First-principles data

HISS predicts that ScGe (Pnma) has a density of states N(E) averaged over approximately EF ± 0.4 eV of 0.339 states/eV per atom.
HSE06 gives a neutral Mn-on-Co antisite (next to 4 B, 7 Co and 4 Mn) in MnCo3B2 (Fmm2) (36-atom cell) a density of states N(E) averaged over approximately EF ± 0.4 eV of 0.197 states/eV per atom, a spin polarization around the Fermi energy of -11.40 %, a total spin moment ms of the cell of 45.89 μ_B and a largest single-site spin moment (m_max) of 3.286 μ_B.
vdW-DF gives tetragonal Ti4CuAl (No. 123) a density of states N(E) averaged over approximately EF ± 0.4 eV of 0.936 states/eV per atom.
mBEEF gives a neutral Sc(Ag) center in cubic ScZrIrAg (No. 216) (32 atoms per supercell) a density of states N(E) averaged over approximately EF ± 0.4 eV of 0.788 states/eV per atom.